Simulation summary

With r²SCAN+rVV10//rev-vdW-DF2, we obtain for AlHCl(ads) → AlCl(ads) + H(ads) on RhAl(110) with mixed Al/Rh termination (remark: the same calculation in rev-vdW-DF2 missed its lab check; a bond is so stretched that an adsorbate may be little more than its pieces) an activation energy from the adsorbed reactant of 0.02 eV.